DFT results

| compound | space group | system | theory | result |
|---|---|---|---|---|
| CuAlTi2 | #123 | keeping the Ti2AlAg lattice | HSE12 | electronic density of states near the Fermi level (within about 0.2 eV) 0.403 states/eV per atom; spin polarisation near the Fermi level 19.09 %; largest local magnetic moment (spin contribution) 0.904 μ_B |
| CsCl-type AlRu | - | +4.5% [001]/[110] shear strain | HSE | electronic density of states near the Fermi level (within about 0.2 eV) 0.622 states/eV per atom; ⟨vF⟩ 6.691 10⁵ m/s; E_strain 11.15 meV/atom; tangential stress 6.011 GPa |